Calculated properties

VN (P-6m2), Li migration by the vacancy mechanism, on V's site, paired with a vacancy of V by DFT (r2SCAN) (remark: a structure wasn't relaxed in its final electronic state) => QTAIM (Bader) net atomic charge of Li at the saddle point 0.85 e, transition-state lithium magnetic moment 0.03 μ_B, defect relaxation volume in the saddle-point configuration -0.8 Å3, shortest Li–N separation in the transition-state geometry 1.96 Å, shortest Li–V separation in the transition-state geometry 2.31 Å
dissociation of adsorbed SiHCl3 into adsorbed SiCl3 and adsorbed H on the Si-terminated (011) surface of IrSi (b < a < c setting) precovered with 19.1 Ir per nm², 1.57 nm² cell by optB88-vdW//rev-vdW-DF2 (remark: the same calculation in rev-vdW-DF2 missed its lab check on clean surfaces' barriers; it binds differently on the clean surface; further bonds break past the saddle) => ΔΔE_TS (covered − clean, each vs. gas phase) 0.03 eV
Ga–O bond cleavage by HCl in the gallium silicate cluster model Ga(OH)2(H2O)-OSi(OH)3 in aqueous solution, 3 further explicit waters, etchant at 1 mol/L, its parts already together, a path on which the metal first binds the new group by ωB97M-V/C-PCM//B3LYP-D4 (remark: this method missed its lab check; includes the metal's uptake of water; the metal may hold too few waters; forms with a further bridge, which can be much lower, were left out) => ΔG of the reactant complex vs. separated reactants (25 °C) -46.4 kJ mol⁻¹
amorphous Ga-Zn oxide (Ga:Zn = 2:1), Ga atom (bonded to 4 O and 1 H; to 5 O without the defect; 1.79 Å from the defect) at an O vacancy holding one H (charge +1; as H on metal; the missing O was bonded to 2 Ga and 2 Zn; nearest metals Zn at 1.9 Å, Ga at 1.9 Å, Zn at 2.4 Å, Ga at 2.4 Å and Zn at 3.4 Å) by DFT (r2SCAN) (remark: not checked against measurements; a learned potential made the glass; without the cell's charged background, about 0.2 eV higher per unit of positive charge; with the core hole its sign may differ) => initial-state Ga 1s core-level shift (CLS) from the mean Ga binding energy in the defect-free film 0.24 eV, initial-state gallium 1s core-electron binding energy minus that of the same atom without the defect 0.47 eV
CH3 adsorbed on Al/Cu-terminated θ-CuAl2(101) by optB88-vdW//rev-vdW-DF2 (remark: the same calculation in rev-vdW-DF2 missed its lab check) => E_ads (negative if bound) -2.18 eV, formation energy (reference species: CH4(g), H2(g)) 0.23 eV
LuSi (Cmcm), native lutetium interstitial by RPBE (remark: not checked against measurements; its lowest form is Lu on Si's site plus Si interstitial) => binding energy of the complex (Lu on Si's site and Si interstitial, energy released on pairing) 1.32 eV
Os2Al3 (I4/mmm), self-supporting film (orientation (101), thickness 3.09 nm), 51 atomic layers, both faces Al-terminated and cut 0.59 Å above the next Al layer, 300 K, current along [010], by projection on atomic spheres by DFT (r2SCAN) (remark: magnetic here, unlike the bulk, perhaps spuriously; functionals differ widely on its moments) => proportion of the total ballistic conductance G_bal in atomic plane 25 from the top (a plane of aluminum) 0.4 %, proportion of the total ballistic conductance G_bal in atomic plane 26 from the top (a plane of aluminum) 0.2 %, proportion of the total ballistic conductance G_bal in atomic plane 27 from the top (a plane of aluminum) 0.4 %, proportion of the total ballistic conductance G_bal in atomic plane 28 from the top (a plane of osmium) 4.8 %, proportion of the total ballistic conductance G_bal in atomic plane 29 from the top (a plane of osmium) 5.0 %, proportion of the total ballistic conductance G_bal in atomic plane 30 from the top (a plane of aluminum) 0.4 %
alpha-Al2O3 (R-3c), carbon–zinc complex (C_{Al}–Zn_{Al}), charge -1, spin 1/2, about C1 symmetry, nucleus: O with 1 C at 1.39 Å and 3 Al at 1.95 to 2.22 Å, 1.39 Å from the atom with the most spin by DD-PBE0 on HSE06 geometries => ¹⁷O isotropic hyperfine coupling constant -16.4 MHz, A_dip(¹⁷O) (A∥ = A_iso + 2A_dip) -14.4 MHz, oxygen-17 quadrupole coupling constant (QCC) -9.34 MHz, spin density integrated over the atom's Voronoi cell 0.069 electrons
aqueous cleavage of the Si-O bond in Si(OH)3-OH by H2O with help from HF, 3 further explicit waters, etchant at 1 mol/L, associative path by PBE0-D3(BJ)/SMD//B3LYP-D4 (remark: this method missed its lab check) => overall free-energy barrier ΔG‡ (25 °C, largest climb from the reactants or any earlier minimum) 78.5 kJ mol⁻¹, log10 k (Eyring, per bond, k in s⁻¹, 25 °C, 1 M etchant) -1.0
wurtzite ZnO (P63mc), B on O's site, charge +3, B relaxed off the site, like an interstitial beside a vacancy by DFT (PBEsol) (remark: from a small supercell, whose images affect the defect strongly) => shortest B–O distance among the neighbors of B and of its initial site 1.39 Å, interatomic distance from B to each of its 2nd to 3rd nearest O among the neighbours of B and of its original site 1.42 Å, shortest B–Zn distance among the neighbors of B and of its initial site 2.34 Å, boron–zinc separation (2nd closest Zn atom neighbouring B or its initial position) 2.70 Å, B···Zn contact distance for the 3rd to 4th closest of the Zn atoms adjacent to B or to its site before relaxation 2.78 Å, boron–zinc separation for the 5th closest Zn in the combined coordination environment of B and its unrelaxed site 4.42 Å
short-circuited V(110)/Pca2_1-Hf0.5Zr0.5O2(001)/V(110) heterostructure, 8 cation planes thick, ordered alloy, bcc V strained to fit the film, abrupt single-domain model, polarization counted from cubic fluorite, polarized from bottom to top, with one O moved from the film's outermost layer into the electrode at the top interface, one per 79 Å², neutral cell, planes counted from the interface that the polarization points away from by r2SCAN+rVV10 (remark: not checked against measurements) => polar cation–anion offset (out of plane, cation plane no. 2) 0.26 Å, polar cation–anion offset (out of plane, cation plane no. 3) 0.27 Å, polar cation–anion offset (out of plane, cation plane no. 4) 0.27 Å, polar cation–anion offset (out of plane, cation plane no. 5) 0.27 Å, polar cation–anion offset (out of plane, cation plane no. 6) 0.27 Å, polar cation–anion offset (out of plane, cation plane no. 7) 0.26 Å
amorphous indium gallium zinc oxide with an atomic ratio of In:Ga:Zn = 10:1:1, O atom (bonded to 4 In; 3.09 Å from the defect) (the lower in coupling of 2 such) at an O vacancy holding two H (charge +2; as one H on metal and a hydroxyl; the missing O was bonded to 2 In and 1 Ga; nearest metals Ga at 1.8 Å, In at 2.0 Å, In at 2.3 Å, In at 3.2 Å and In at 3.5 Å) by LAK on r2SCAN geometries (remark: such values missed their lab check; a learned potential made the glass) => oxygen-17 quadrupolar coupling C_Q -1.60 MHz